Calculated properties

## C2H4N8O2Rb2 in P21/c
r²SCAN + SOC results
valence spin splitting: 0.00 meV
valence spin splitting coefficient α: 0.00 eV Å
conduction spin splitting: 0.00 meV
conduction spin splitting coefficient α: 0.00 eV Å

## TcRb2H9 in P-62m, No. 189
r²SCAN + SOC results
valence spin splitting: 6 meV
conduction spin splitting: 0.00 meV

## CsRb2KV2O7 in C2/m
r²SCAN + SOC results
valence spin splitting: 0.00 meV
valence spin splitting coefficient α: 0.00 eV Å
conduction spin splitting: 0.00 meV
conduction spin splitting coefficient α: 0.00 eV Å

## LaYO3 in Ibca
r²SCAN + SOC results
valence spin splitting: 0.00 meV
valence spin splitting coefficient α: 0.00 eV Å
conduction spin splitting: 0.00 meV
conduction spin splitting coefficient α: 0.00 eV Å

## CuK2Rb3As2 in R-3m, No. 166
r²SCAN + SOC results
valence spin splitting: 0.00 meV
valence spin splitting coefficient α: 0.00 eV Å
conduction spin splitting: 0.00 meV
conduction spin splitting coefficient α: 0.00 eV Å

## ZrS in I4_1md, No. 109
r²SCAN + SOC results
valence spin splitting: 71 meV
conduction spin splitting: 43 meV

## AlBiO4 in Cmmm, No. 65
r²SCAN + SOC results
valence spin splitting: 0.00 meV
valence spin splitting coefficient α: 0.00 eV Å
conduction spin splitting: 0.00 meV
conduction spin splitting coefficient α: 0.00 eV Å

## C32H36N2 in P-1, No. 2
r²SCAN + SOC results
valence spin splitting: 0.00 meV
valence spin splitting coefficient α: 0.00 eV Å
conduction spin splitting: 0.00 meV
conduction spin splitting coefficient α: 0.00 eV Å

## Cs2K2TeO5 in P42/mnm
r²SCAN + SOC results
valence spin splitting: 0.00 meV
valence spin splitting coefficient α: 0.00 eV Å
conduction spin splitting: 0.00 meV
conduction spin splitting coefficient α: 0.00 eV Å

## AgCeNaSe3 in P2_1/m, No. 11
r²SCAN + SOC results
valence spin splitting: 0.00 meV
valence spin splitting coefficient α: 0.00 eV Å
conduction spin splitting: 0.00 meV
conduction spin splitting coefficient α: 0.00 eV Å

## C14H12O3 in P-1
r²SCAN + SOC results
valence spin splitting: 0.00 meV
valence spin splitting coefficient α: 0.00 eV Å
conduction spin splitting: 0.00 meV
conduction spin splitting coefficient α: 0.00 eV Å

## Cs2TeI4Br2 in I4/mmm, No. 139
r²SCAN + SOC results
valence spin splitting: 0.00 meV
valence spin splitting coefficient α: 0.00 eV Å
conduction spin splitting: 0.00 meV
conduction spin splitting coefficient α: 0.00 eV Å

## Sn2PbI6 in R-3m, No. 166
r²SCAN + SOC results
valence spin splitting: 0.00 meV
valence spin splitting coefficient α: 0.00 eV Å
conduction spin splitting: 0.00 meV
conduction spin splitting coefficient α: 0.00 eV Å

## Fr2Rb2CdSb2 in R-3m
r²SCAN + SOC results
valence spin splitting: 0.00 meV
valence spin splitting coefficient α: 0.00 eV Å
conduction spin splitting: 0.00 meV
conduction spin splitting coefficient α: 0.00 eV Å

## ZnAg2KF5 in Immm, No. 71
r²SCAN + SOC results
valence spin splitting: 0.00 meV
valence spin splitting coefficient α: 0.00 eV Å
conduction spin splitting: 0.00 meV
conduction spin splitting coefficient α: 0.00 eV Å

## ReInSr2N4 in P-1, No. 2
r²SCAN + SOC results
valence spin splitting: 0.00 meV
valence spin splitting coefficient α: 0.00 eV Å
conduction spin splitting: 0.00 meV
conduction spin splitting coefficient α: 0.00 eV Å

## Cd2CaCs3F9 in P-3m1, No. 164
r²SCAN + SOC results
valence spin splitting: 0.00 meV
valence spin splitting coefficient α: 0.00 eV Å
conduction spin splitting: 0.00 meV
conduction spin splitting coefficient α: 0.00 eV Å

## Sr(N3)2 in Fddd
r²SCAN + SOC results
valence spin splitting: 0.00 meV
valence spin splitting coefficient α: 0.00 eV Å
conduction spin splitting: 0.00 meV
conduction spin splitting coefficient α: 0.00 eV Å

## LaAlSe3 in C2/m
r²SCAN + SOC results
valence spin splitting: 0.00 meV
valence spin splitting coefficient α: 0.00 eV Å
conduction spin splitting: 0.00 meV
conduction spin splitting coefficient α: 0.00 eV Å

## Ca4SiP4 in P-43n
r²SCAN + SOC results
valence spin splitting: 0.00 meV
conduction spin splitting: 0.00 meV

## Y3LaN4 in P2/c, No. 13
r²SCAN + SOC results
valence spin splitting: 0.00 meV
valence spin splitting coefficient α: 0.00 eV Å
conduction spin splitting: 0.00 meV
conduction spin splitting coefficient α: 0.00 eV Å

## Au3Na2CsSb2 in R-3m, No. 166
r²SCAN + SOC results
valence spin splitting: 0.00 meV
valence spin splitting coefficient α: 0.00 eV Å
conduction spin splitting: 0.00 meV
conduction spin splitting coefficient α: 0.00 eV Å

## CrBa3N4 in Pbca, No. 61
r²SCAN + SOC results
valence spin splitting: 0.00 meV
valence spin splitting coefficient α: 0.00 eV Å
conduction spin splitting: 0.00 meV
conduction spin splitting coefficient α: 0.00 eV Å

## Cs3PaF8 in I4/mmm
r²SCAN + SOC results
valence spin splitting: 0.00 meV
valence spin splitting coefficient α: 0.00 eV Å
conduction spin splitting: 0.00 meV
conduction spin splitting coefficient α: 0.00 eV Å

## ordered K0.2Na0.8I in Immm, No. 71
r²SCAN + SOC results
valence spin splitting: 0.00 meV
valence spin splitting coefficient α: 0.00 eV Å
conduction spin splitting: 0.00 meV
conduction spin splitting coefficient α: 0.00 eV Å

## ScLi2IO6 in R3, No. 146
r²SCAN + SOC results
valence spin splitting: 2 meV
conduction spin splitting: 0.00 meV

## C9H12N4O4S in P-1, No. 2
r²SCAN + SOC results
valence spin splitting: 0.00 meV
valence spin splitting coefficient α: 0.00 eV Å
conduction spin splitting: 0.00 meV
conduction spin splitting coefficient α: 0.00 eV Å

## Ga2SrAs2O7 in R32, No. 155
r²SCAN + SOC results
valence spin splitting: 0.00 meV
conduction spin splitting: 5 meV

## AgPS4 in P-1, No. 2
r²SCAN + SOC results
valence spin splitting: 0.00 meV
valence spin splitting coefficient α: 0.00 eV Å
conduction spin splitting: 0.00 meV
conduction spin splitting coefficient α: 0.00 eV Å

## P2O3 in P2_1, No. 4
r²SCAN + SOC results
valence spin splitting: 0.00 meV
conduction spin splitting: 1 meV

## Sr2TlNaCl6 in R3, No. 146
r²SCAN + SOC results
valence spin splitting: 3 meV
conduction spin splitting: 38 meV
conduction spin splitting coefficient α: 0.27 eV Å

## Y3Sr4F17 in P1, No. 1
r²SCAN + SOC results
valence spin splitting: 0.00 meV
conduction spin splitting: 0.00 meV